bare (111) face of copper, reaction C12H28NSi* + H2O → SiMe2(nOct)(NMe2) + OH* at a full inhibitor layer of (dimethylamino)dimethyl(octyl)silane (bound by SiMe2(nOct)(NMe2) → SiC12H28N* + ½ H2; 1.3 per nm²), in-plane cell area 1.48 nm² by optB88-vdW//r2SCAN+rVV10 (remark: r2SCAN+rVV10 missed its lab check on layers' densities and losses) → energy of the adsorbed products relative to the separated reactants -0.74 eV, overall reaction energy, separated reactants to separated products 1.15 eV, reaction energy from the separated reactants to the separated products, with the surface annealed 1.01 eV, reaction energy for desorption of the gaseous product 1.89 eV
a-SiO2 with a surface OH coverage of 4.1 per nm², reaction O-H* + Mo(MeCp)(CO)2(NO) → O-Mo(CO)2(NO)* + MeCpH (Mo(MeCp)(CO)2(NO) = dicarbonyl(methylcyclopentadienyl)(nitrosyl)molybdenum) at a full inhibitor layer of bis(dimethylamino)dimethylsilane (bound by SiMe2(NMe2)2 + H* → SiC4H12N* + C2H7N; 2.1 per nm²), less one molecule per cell,, 1.45 nm² surface unit cell, gas-phase pressure of 10 Pa by transition-state theory on ωB97M-V//r2SCAN+rVV10 (remark: not checked against measurements; a higher saddle may lie on the way; an unconfirmed saddle; one patch of a glass that a learned potential made; the reference layer relaxed to a lower form; the slab has a lower form; with estimated vibrations) → log10 of the net rate per site in s⁻¹ at 150 °C, for this reaction in the absence of competing ones -14.9, log10 of the net rate per site in s⁻¹ at 250 °C, for this reaction in the absence of competing ones -12.5, log10 of the net rate per site in s⁻¹ at 350 °C, for this reaction in the absence of competing ones -10.8
pristine cubic TaN(100), distorted, dichlorobis(cyclopentadienyl)hafnium adsorbed, in-plane cell area 1.54 nm² by r2SCAN+rVV10 (remark: a structure isn't fully relaxed; its electronic state is in doubt; the ideal slab's distortion is peculiar to this cell) → change in the cell's dipole moment on adsorption (positive if its positive end points outward) 0.52 e Å, ΔΦ -0.67 eV, adsorption-energy ZPE correction 0.01 eV, harmonic adsorption entropy at 250 °C and 1 bar -206 J/(mol K)
a-Al2O3 with a surface OH coverage of 7.2 per nm², reaction [C8H17O3P]H* + MoO2Cl2 → [C8H17O3P]MoO2Cl* + HCl at a full inhibitor layer of octylphosphonic acid (bound by OctPO3H2 → OctPO3H2*; 4.5 per nm²), less one molecule per cell,, in-plane cell area 1.11 nm² by HSE06-D3(BJ)//r2SCAN+rVV10 (remark: not checked against measurements; a chelated product may be lower; one patch of a glass that a learned potential made; the reference layer relaxed to a lower form; the slab has a lower form) → overall reaction energy, separated reactants to separated products 0.17 eV
bare Ru(0001), reaction HfCp2Me2 → Hf(C5H5)Me2* + C5H5* (HfCp2Me2 = bis(cyclopentadienyl)dimethylhafnium) at a full inhibitor layer of bis(dimethylamino)dimethylsilane (bound by SiMe2(NMe2)2 → SiC6H17N2* + ½ H2; 1.9 per nm²), less one molecule per cell,, 1.57 nm² cell by r2SCAN+rVV10 (remark: not checked against measurements; a product has no bond to the surface, and might desorb) → energy of the adsorbed products relative to the separated reactants -0.54 eV
clean TiN(100), reaction [C6H13S]* + Mo(CO)6 → [C6H13S]Mo(CO)5* + CO at a full inhibitor layer of hexanethiol (bound by HexSH → C6H13S* + ½ H2; 5.6 per nm²), less one molecule per cell,, 1.78 nm² surface unit cell, gas-phase pressure of 10 Pa by transition-state theory on rev-vdW-DF2//r2SCAN+rVV10 (remark: not checked against measurements; a higher saddle may lie on the way; from a constrained structure, not a true saddle; other bonds change too; with estimated vibrations) → log k_b (base 10, backward reaction, s⁻¹) at 250 °C 9.6
Si(100)-(2×1):H with one H per dimer atom, reaction C4H10O3P* + H2 → BuPO3H2 + H* at a full inhibitor layer of butylphosphonic acid (bound by BuPO3H2 + H* → PC4H10O3* + H2; 5.1 per nm²), 1.18 nm² surface unit cell, gas-phase pressure of 10 Pa by transition-state theory on HSE06-D3(BJ)//r2SCAN+rVV10 (remark: r2SCAN+rVV10 missed its lab check on layers' densities and losses; an upper limit; from a constrained structure, not a true saddle; with estimated vibrations) → log10 of the net rate per site in s⁻¹ at 150 °C, for this reaction in the absence of competing ones -28.8, log10 of the net rate per site in s⁻¹ at 250 °C, for this reaction in the absence of competing ones -22.5, log10 of the net rate per site in s⁻¹ at 350 °C, for this reaction in the absence of competing ones -18.3, log10 of the net rate per site in s⁻¹ at 450 °C, for this reaction in the absence of competing ones -15.2
Si0.5Ge0.5(100)-2×1 surface with one hydrogen atom bonded to each end of every dimer, B2H6 adsorbed, in-plane cell area 1.22 nm² by r2SCAN+rVV10 (remark: not checked against measurements; one random arrangement of the alloy) → non-dissociative adsorption energy (negative if bound) -0.20 eV
amorphous HfO2 with 6.7 OH per nm², reaction O-H* + GaCl3 → O-GaCl2* + HCl at a full inhibitor layer of aniline (bound by aniline + OH* → C6H6N* + H2O; 4.2 per nm²), less one molecule per cell,, 1.19 nm² cell, gas at 10 Pa by transition-state theory on rev-vdW-DF2//r2SCAN+rVV10 (remark: not checked against measurements; one patch of a glass that a learned potential made; with estimated vibrations) → log10 of the net rate per site in s⁻¹ at 150 °C, for this reaction in the absence of competing ones 3.0, log10 of the net rate per site in s⁻¹ at 250 °C, for this reaction in the absence of competing ones 2.3, log10 of the net rate per site in s⁻¹ at 350 °C, for this reaction in the absence of competing ones 1.8
bare W(110), H2 adsorbed on a full inhibitor layer of ethanethiol (bound by EtSH → C2H5S* + ½ H2; 6.1 per nm²), 1.48 nm² cell by RPBE//r2SCAN+rVV10 (remark: r2SCAN+rVV10 missed its lab check on layers' densities and losses) → non-dissociative adsorption energy (negative if bound) -0.01 eV
a-Si3N4 with 4.3 NH2/nm² and 4.3 NH/nm², reaction N-H* + Mn(iPr-amd)2 → N-Mn(iPr-amd)* + HiPr-amd (Mn(iPr-amd)2 = bis(N,N'-diisopropylacetamidinato)manganese), 2.33 nm² surface unit cell, gas-phase pressure of 10 Pa by transition-state theory on r2SCAN+rVV10 (remark: this method missed its lab check on sticking probabilities; a higher saddle may lie on the way; its edge-sharing tetrahedra may be unusually reactive; one patch of a glass that a learned potential made; the adsorbed molecule has a nearly broken bond; the slab has a lower form) → Arrhenius activation energy for reaction from the adsorbed state (250 °C) 0.10 eV, base-10 logarithm of the Arrhenius A factor for reaction from the adsorbed precursor state in s⁻¹ at 250 °C 12.9, decadic logarithm of the rate coefficient in s⁻¹ for reaction out of the adsorbed state at 250 °C 12.0
bare (110) face of molybdenum, reaction Hf(MeCp)2Me2 → HfC12H13* + H* + CH3* + CH3* (in which further bonds part too; Hf(MeCp)2Me2 = dimethylbis(methylcyclopentadienyl)hafnium), 1.12 nm² surface unit cell, gas-phase pressure of 10 Pa by transition-state theory on r2SCAN+rVV10 (remark: this method missed its lab check on sticking probabilities; a higher saddle may lie on the way; crowded by its periodic images; other bonds change too; the adsorbed molecule has a nearly broken bond) → log10 of the net rate per site in s⁻¹ at 150 °C, for this reaction in the absence of competing ones 4.1, log10 of the net rate per site in s⁻¹ at 250 °C, for this reaction in the absence of competing ones 4.1, log10 of the net rate per site in s⁻¹ at 350 °C, for this reaction in the absence of competing ones 4.0, log10 of the net rate per site in s⁻¹ at 450 °C, for this reaction in the absence of competing ones 4.0